rock-salt CTi(001) (space group #225), 12.9 Å thick by r²SCAN => calculated band-gap energy 0.00 eV
CaO14Sn3Ta4 (space group #166) by PBE0 => calculated band-gap energy 2.77 eV
2H-S2V (space group #194) by vdW-DF => calculated band-gap energy 0.00 eV
epsilon-NTi2(001) (space group #136), 4.6 Å thick by r²SCAN => calculated band-gap energy 0.00 eV